First-principles data

crystal, space group, case, method, remark, result, observed
"CdTe: CdTe with 1 In and 1 P added, and 1 Cd and 2 Te removed, in charge state −2, structure 54edfa", -, -, our DFT code (PBEsol), -, net change in energy since the start -0.14 eV, -
Pb4SF6, "P-43m, no. 215", -, r²SCAN, -, formation energy per atom -2.12 eV/atom, -
ATS-structured SiO2 at a temperature of 340 K and a pressure of 6 bar, -, undiluted Cl2 feed, our DFT code (r²SCAN-D4), -, isosteric heat qst 26.7 kJ mol⁻¹, -
Pb6O(BO3)3Br, "Pbcm, no. 57", -, r²SCAN, -, magnetization M 0.00 μB/atom, -
TaO(AsO4), "P4/n, no. 85", -, HSE06, -, computed VBM–CBM gap 5.38 eV, -
La2CI2, "R-3m, no. 166", -, HSE06, -, computed min. direct gap 0.97 eV, -
Rb2NiF6, Fm-3m, -, QSGW, -, "minimum vertical gap Eg,dir in qsGW 8.13 eV", -
Rh3PbGe2, "P21/c, no. 14", -, r²SCAN, -, magnetization M 0.00 μB/atom, -
La2Pd2Cd, "P4/mbm, no. 127", -, r²SCAN+rVV10, -, volume per atom 24.3 A^3/atom, -
CuSe2Cl, "P21/c, no. 14", -, r²SCAN+rVV10, -, formation energy per atom -0.38 eV/atom, -
NaMgScBr6, "C2, no. 5", -, r²SCAN+rVV10, -, volume per atom 29.1 A^3/atom, -
CaRuSi3, I4mm, (100) surface, r²SCAN, -, γ_surf 1.13 J m-2, -
Hf2N2Po, "Immm, no. 71", -, r²SCAN+rVV10, -, volume per atom 19.6 A^3/atom, -
beryllium hydroxide, "Cmc21, no. 36", (010)-oriented surface, r²SCAN+rVV10, perhaps lowered by a distortion, γ_surf 0.35 J m-2, -
La2C2Te, C2/m, -, r²SCAN+rVV10, -, volume per atom 23.4 A^3/atom, -
"as-grown Ge:Ga (Ga concentration 10^20.01 cm⁻³, growth at 750 °C)", -, -, VASP (PBEsol with hybrid band edges), "in holes, at the solubility limit", base-10 logarithm of the doping limit per cm³ 20.54, -
BaIr2B2, "I4/mmm, no. 139", (001)-oriented surface, r²SCAN, -, work function Φ 2.16 eV, -
Y2NiIr, "Fm-3m, no. 225", "(110)-oriented surface, NSP calculation", r²SCAN, -, work function Φ 3.33 eV, -
MnNi5, P2/m, (001) surface, RPBE, -, adsorption energy of atomic carbon at the GGA-RPBE level 2.22 eV; adsorption energy of atomic oxygen at the GGA-RPBE level 0.20 eV; RPBE adsorption energy difference E_ads(C) − E_ads(O) 2.02 eV, -
Li2BaPd2, "I4/mmm, no. 139", -, r²SCAN, -, volume per atom 21.4 A^3/atom, -
CoCuGa, P2/m, -, r²SCAN, -, formation energy per atom -0.10 eV/atom, -
zinc(II) oxide, "R3m, no. 160", -, HSE06, -, computed min. direct gap 2.46 eV; D_calc 5.66 g/cc; decomposition energy ΔEd (compound minus competing phases) -957 meV/atom, "ZnO (adamantine, P63mc): band gap 3.3 eV (300 K); ZnO (phase not stated): density 5606 kg/m³ (hexagonal)"
Pd8Sb, "I4/mmm, no. 139", -, r²SCAN, -, magnetization M 0.00 μB/atom, -
TlCuRh2Se4, "R3m, no. 160", -, r²SCAN+rVV10, -, volume per atom 20.5 A^3/atom, -